Task: estimate the r2SCAN shifted to the HSE06 gap result for Sr₂CuO₂F (space group R3̄m).
Answer: refractive index at long wavelengths 1.78, electronic permittivity 3.15, refractive index at 589 nm 1.82, birefringence at long wavelengths 0.079, birefringence at 589 nm 0.096 and Abbe number 24

Task: estimate the r2SCAN meta-GGA result for Pd8GaTe2 (space group Immm).
Answer: mean Bader basin volume (Pd) 16.8 Å³, mean Bader basin volume (Ga) 12.0 Å³ and mean Bader basin volume (Te) 19.6 Å³

Task: estimate the r2SCAN+rVV10 result for Tl₂CuI₂F₂ (space group P1̄).
Answer: hole mass (along [110]) 0.41 m_e, hole mass (at 23° from a) 1.6 m_e and hole mass (at 8° from the normal to the ab plane) 5.9 m_e

Q: What does r2SCAN+rVV10 give for C₁₂H₁₇NO₄S (space group P2₁)?
A: The volume is 8.3 Å³/atom.

Task: estimate the r2SCAN+rVV10 result for TlEu2Se3 (space group Immm).
Answer: mean Bader basin volume (Tl) 28.3 Å³, mean Bader basin volume (Eu) 20.1 Å³ and mean Bader basin volume (Se) 34.9 Å³

Task: estimate the r2SCAN+U+rVV10 result for the thallium indium titanium bromide TlIn₂TiBr₆ (space group P1̄).
Answer: magnetisation 0.035 T

Task: estimate the r2SCAN meta-GGA result for Pd7Au3Zn2 (space group Fmmm).
Answer: reflectance (450 nm) 53 %, reflectance (550 nm) 58 %, reflectance (633 nm) 62 % and reflectance (650 nm) 62 %

Q: What does r2SCAN+U give for Fe2GaO2(BO3) (space group Pbam)?
A: The shear modulus is 59.6 GPa, the Young's modulus is 161 GPa, the Poisson ratio is 0.35, the density is 5.10 g/cm³, the hydrostatic bulk modulus is 175 GPa and the universal anisotropy index is 1.7.